{"formula": "ScSbO4", "sg": "P21/c", "xc": "r2SCAN", "maximum phonon wavenumber [1/cm]": 782, "maximum ω_LO(Γ) [1/cm]": 779, "centroid of the phonon DOS [1/cm]": 394, "Debye temperature θ_D from the average phonon frequency [K]": 756, "largest gap in the vibrational density of states (VDOS) [1/cm]": 0, "vibrational energy at 0 K [meV per atom]": 73.3}